First-principles data

According to DFT-PBEsol, MgHf3N4 (magnesium hafnium nitride) (space group Pm-3m) has a bulk modulus of 259 GPa. According to DFT-r2SCAN, Ag2GaBSSe3 (space group P1) (+1% (001) biaxial strain) has a V/N of 21.1 Å³ per atom.